First-principles data

[r2SCAN+rVV10, for the best-conducting or the mean polarisation] HfTe₃ in P2₁/m: energy of the lowest plasmon for the best-conducting or the mean polarisation = 17.88 eV
[DFT-r2SCAN] AuLi₃N₄ in R-3m: net magnetic moment = 0.00 μB per atom
[r2SCAN with independent particles and HSE06's gap, where absorption reaches 1 per μm] GaGeP in Pmn2₁, gap: HSE06, wavelength: 589, thickness: 500 (remark: by direct transitions alone, 0.56 eV above the indirect gap): photon energy at which absorption reaches 1 per μm = 1.99 eV
[DFT-r2SCAN] Sc2Ir5P2 in P4/mmm: width of the hyperbolic range of photon energy = 0.00 eV, chroma C* = 3, lightness L* = 80, redness a* = 0.00, yellowness b* = 3, least plasma energy over polarisations = 2.90 eV
[DFT-PBEsol] SrPa2Pt3P3 in P-6m2: volume = 19.4 Å³ per atom
[DFT-r2SCAN] CdCsSb in P6₃/mmc, temperature: 300: share of the heat-carrying phonons' scattering that is by four-phonon collisions at 300 K by the Boltzmann equation in r2SCAN = 23 %, free path beyond which half of the heat is carried at 300 K by the Boltzmann equation in r2SCAN = 12.0 nm
[r2SCAN+rVV10] HgS₃Zn₂ in P6₁: volume = 21.2 Å³ per atom
[DFT-r2SCAN] O₅Sr₃ in Cm: net magnetic moment = 0.00 μB per atom